Simulation summary

formula & space group & case & method & remark & ⁷⁵As isotropic hfcc [MHz] & ⁷⁵As anisotropic HFCC (A∥ − A$_{iso}$)/2 [MHz] \\
\hline
zinc-blende gallium arsenide & F-43m & silicon–vacancy defect pair (SiGa–VGa), charge 0, spin 1, about C1 symmetry, nucleus: As with 1 Si at 2.36 Å and 2 Ga at 2.46 to 2.48 Å, 3.9 Å from the atom with the most spin & r²SCAN on HSE06 geometries & the ground state is unsure; rough, as it's sensitive to the k-mesh; the isotropic part lacks core polarization; in a test radical the isotropic part was over 25% off the all-electron value & 67.1 & 9.41 \\